First-principles data

crystal	symmetry	system	measured	theory	remark	electron work function [eV]
L21 MnCo₂Si	-	(110) surface plane, t_film = 3.9 Å	-	DFT (PBE)	-	4.45
TiSnS₂Se₂	Pm, No. 6	freestanding sheet, 3L	-	r2SCAN+D3(BJ)-ATM	doubtful	6.11
AlSb	F-43m	(110) surface, 6.5 Å film	work function = 4.86 eV (single crystal, (110) face, 300 K)	DFT (PBEsol)	-	4.98
Cr3NiSb4	P-3m1	(10-10) surface, 10.3 Å film	-	DFT (PBEsol)	-	4.74
rhenium cobalt phosphide ReCoP	Pnma, No. 62	(010) surface plane, t_film = 3.8 Å	-	DFT-LDA	-	5.27
ZrTiGe₂Si₂	C2, No. 5	(100) surface plane, t_film = 4.4 Å	-	DFT (PBE)	-	4.11
TiNbRu₂ intermetallic	Fm3̄m, No. 225	(110) surface plane, t_film = 8.7 Å	-	DFT-LDA	-	4.73
RuRhAgAl intermetallic	F4̄3m, No. 216	(110) surface plane, t_film = 4.4 Å	-	r2SCAN meta-GGA	-	4.71
titanium tin selenide TiSnSe₄	-	Bi-for-Se substitution (next to 1 Sn and 2 Ti) in a sheet, 12.5% Bi substitution	-	RPBE+SOC	doubtful	5.00
ScAg₂ intermetallic	-	(001)-oriented slab, around 14 angstroms thick, outermost silver swapped out for copper	-	DFT (PBEsol)	-	4.69
HfTa₃ intermetallic	Cmmm, No. 65	(010) surface plane, t_film = 9.5 Å	-	DFT (PBE)	-	4.42
TaW intermetallic	-	(100)-oriented slab, ~10 Å thick	-	DFT-LDA	-	4.27
PtAg3Cu4	R3m	(11-20) surface, 4.1 Å film	-	DFT (PBEsol)	-	4.62
lonsdaleite-type tin	-	(0001) surface plane, d_slab = 15.4 Å, hydrogen termination	-	DFT-LDA	-	4.66
FeCoPt₂ intermetallic	Pmmm, No. 47	(110) surface plane, t_film = 8.8 Å	-	DFT (PBE)	-	5.17
Co₂AlBi intermetallic	P2₁, No. 4	(001) surface plane, t_film = 5.0 Å	-	DFT (PBEsol)	-	3.92
PdSeS	P2₁/c, No. 14	(001) surface plane, t_film = 8.5 Å	-	PW91	-	4.92
rock-salt titanium nitride	Fm3̄m, No. 225	(001) surface plane, t_film = 6.4 Å	TiN (Fm-3m): work function = 4.6 eV	PW91	-	2.95
beta-molybdenum disilicide	P6₂22, No. 180	(112̄0) surface plane, t_film = 6.1 Å	MoSi2 (I4/mmm): work function = 4.73 eV	HSE06 hybrid DFT	-	4.32
beryllium zinc oxide Be₃ZnO₄	Amm2, No. 38	(010) surface plane, t_film = 10.2 Å	-	DFT-LDA	-	4.95
strontium hexaboride (SrB₆)	Pm3̄m, No. 221	(311) surface plane, t_film = 6.3 Å	SrB6 (Pm-3m): work function = 2.67 eV (thermionic emitter)	r2SCAN meta-GGA	-	3.65
NbS2	-	sheet	-	HSE06 hybrid DFT	doubtful: this k-mesh is coarse for a metal	6.23
Rh	Fm-3m	(001) surface, 7.7 Å film	Rh (Fm-3m): work function = 5.03 eV (photoelectric)	PW91	-	5.15
Pb3SiC2	-	B substituting for C (4-fold site) in a sheet, 1 in 8	-	DFT (PBE)	doubtful	4.39